Cu<sub>2</sub>SnCl<sub>6</sub>, neutral copper-site vacancy in a sheet, 36-site supercell
functional: r2SCAN+D3(BJ)-ATM
total spin moment per cell: 1 μB
highest spin moment of any atom: 0.229 μB

InAlPSb in R3m, substitutional magnesium impurity at the indium site (next to 4 Sb), substitution level 1/8
functional: r2SCAN+D3(BJ)
remark: doubtful: the moment doesn't fit the electron count, so bands are partly filled on this k-mesh
total spin moment per cell: 0.555 μB
highest spin moment of any atom: 0.043 μB

Sc4Al3N7 in Cm, neutral Sc vacancy (site 1 of 4), 42-atom cell
functional: DFT-LDA
remark: doubtful
total spin moment per cell: 0.456 μB
highest spin moment of any atom: 0.059 μB

CdZnSSe in Pmm2, B substituting for Zn (site 2 of 3), 1 in 6
functional: r²SCAN
remark: doubtful: the moment doesn't fit the electron count, so bands are partly filled on this k-mesh
total spin moment per cell: 0.526 μB
highest spin moment of any atom: 0.121 μB

Li2NbO3 in C2/m, V substituting for Nb, 1 in 6
functional: SCAN+rVV10
total spin moment per cell: 2.001 μB
highest spin moment of any atom: 1.751 μB

tantalum phosphide in I4<sub>1</sub>md, substitutional manganese impurity at the tantalum site, substitution level 1/18
functional: GGA-PBEsol
remark: doubtful: the moment doesn't fit the electron count, so bands are partly filled on this k-mesh
total spin moment per cell: 1.32 μB
highest spin moment of any atom: 1.345 μB

zircon-type lutetium orthovanadate, substitutional lithium impurity at the vanadium site, substitution level 1/6
functional: r²SCAN
total spin moment per cell: 4 μB
highest spin moment of any atom: 0.781 μB

SrBi2O4 in R-3m, Pb substituting for Bi, 1 in 8
functional: r2SCAN+D3(BJ)
total spin moment per cell: 1 μB
highest spin moment of any atom: 0.145 μB

Zn3V2O8 in Cmce, Hf substituting for V, 1 in 4
functional: GGA-PBEsol
remark: doubtful
total spin moment per cell: 0.491 μB
highest spin moment of any atom: 0.064 μB

K2SrSnBr6 in R3, Ga substituting for Sn, 1 in 4
functional: r2SCAN+rVV10
total spin moment per cell: 1 μB
highest spin moment of any atom: 0.389 μB

NaCl-type tin monoselenide, substitutional chromium impurity at the tin site, substitution level 1/16
functional: MGGAC
total spin moment per cell: 4.019 μB
highest spin moment of any atom: 3.988 μB

InGaAlP<sub>3</sub> in P1, neutral phosphorus self-interstitial, 24-site supercell
functional: GGA-PBEsol
remark: doubtful
total spin moment per cell: 0.108 μB
highest spin moment of any atom: 0.018 μB